compound	symmetry	case	method	remark	result
CuHg2AlTe4	I-4	-	r2SCAN+rVV10	-	density 6.81 g/cm³; energy above competing phases -5 meV/atom; cohesive energy 2.71 eV/atom
aluminum antimonate	No. 109	start: r²SCAN	G0W0@r2SCAN	-	least direct gap by G0W0 from r2SCAN 4.35 eV; excess of the least direct gap over the band gap by G0W0 from r2SCAN 0.00 eV
Al1 Ga5 O12 Sc2	No. 4	-	r2SCAN meta-GGA	-	volume 10.7 Å³/atom
In2 Mg3 O12 Si3	No. 230	-	r2SCAN (on a learned potential's structures, which DFT didn't relax again where its forces were small, with any size correction from that potential's own relaxations)	here with no correction for the supercell's size	migration barrier for interstitial Cu along the easiest path 0.3 eV
C1 La2 Sn2 Ti2	No. 139	-	r2SCAN meta-GGA	-	volume 23.2 Å³/atom
EuAl35ON35	P3m1	-	r2SCAN meta-GGA	-	density 3.48 g/cm³; energy above competing phases 54 meV/atom; cohesive energy 5.76 eV/atom
GaZr4P2Se4	P2/m	(001) surface	r2SCAN meta-GGA	-	surface energy 0.10 J/m2
B1 Cu1 Ga1 O6 P1	No. 9	-	HSE06 hybrid DFT	-	energy of formation -2.01 eV/atom
C3 Li2 Mg1	No. 118	-	r2SCAN meta-GGA	-	energy of formation -0.01 eV/atom
Cs1 O2 Sc1	No. 166	-	r2SCAN+rVV10	-	shear modulus 61 GPa; Young's modulus 153 GPa
Co1 Fe1 Si1(201) surface	No. 62	-	r2SCAN meta-GGA	perhaps lowered by a distortion	surface energy 1.89 J/m2
Mn5 N2 Os1	No. 65	-	r2SCAN meta-GGA	the magnetic order is undecided	largest atomic moment 3.31 μB; magnetisation 0.46 T; size of the spin polarisation at Fermi level 21 %; lead of parallel spins over the best other order -243 meV per magnetic atom
Bi7 Cu7 Na1 O8 Se8 Tc1	No. 6	-	r2SCAN meta-GGA	the magnetic order is undecided	largest atomic moment 2.41 μB; magnetisation 0.08 T; size of the spin polarisation at Fermi level 100 %
Cu3Ga	Pmmn	-	r2SCAN meta-GGA	-	net moment 0.00 μB/atom
Pt8 Re1(411) surface	No. 139	-	r2SCAN meta-GGA	-	work function 5.44 eV
Mg7 Mo1 Sb16 Sn8	No. 81	-	r2SCAN+rVV10	-	volume 34.0 Å³/atom
Hf2ZrN	P63/mmc	-	r2SCAN meta-GGA	-	net moment 0.00 μB/atom
B1 Na1 Si1	No. 194	-	r2SCAN meta-GGA	-	density 2.15 g/cm³; cohesive energy 4.02 eV/atom; states at Fermi level 0.072 per eV per atom
ordered In$_{0.75}$Ga$_{0.25}$N	No. 31	-	r2SCAN meta-GGA	-	density 6.76 g/cm³; energy above competing phases 15 meV/atom; cohesive energy 3.86 eV/atom
Zn3Be10S13	P63	-	r2SCAN meta-GGA	-	density 2.88 g/cm³; energy above competing phases 18 meV/atom; cohesive energy 4.25 eV/atom
Cu3 Po3 Se1 Ta1	No. 8	-	r2SCAN meta-GGA	-	density 8.20 g/cm³; energy above competing phases 206 meV/atom; cohesive energy 3.59 eV/atom
Sr2CoScPO3	P4/nmm	neutral O vacancy, O-rich	r2SCAN meta-GGA	-	defect formation energy 6.04 eV
Mg4CdS5	I4/m	-	r2SCAN meta-GGA	-	net moment 0.00 μB/atom
Os4 Ru4 Sc3 Ti4 W1(331) surface	No. 225	-	r2SCAN meta-GGA	-	surface energy 2.89 J/m2
Li2 S4 Si1 Zn1(032) surface	No. 7	-	r2SCAN meta-GGA	perhaps lowered by a distortion	surface energy 0.45 J/m2
Cu4 Fe1 Ni15	No. 11	-	r2SCAN meta-GGA	-	density 9.19 g/cm³; energy above competing phases 44 meV/atom; cohesive energy 4.49 eV/atom; states at Fermi level 0.95 per eV per atom
Bi8 Rh5(110) surface	No. 12	-	r2SCAN+rVV10	-	surface energy 0.72 J/m2
La23 O1 Te46 Th1	No. 1	-	r2SCAN meta-GGA	-	volume 32.7 Å³/atom
Ga1 H3 Rb1	No. 14	-	HSE06 hybrid DFT	-	computed least direct gap 4.56 eV
Ge2 Rh3 Sn1(11-21) surface	No. 191	-	DFT-LDA	-	surface energy 1.49 J/m2
Mg4 N6 Sn1 Ta1	No. 5	-	r2SCAN meta-GGA	-	shear modulus 108 GPa; Young's modulus 270 GPa
As4 Cu6 Hg3 S12(11-20) surface	No. 146	-	r2SCAN meta-GGA	may be polar	surface energy 0.33 J/m2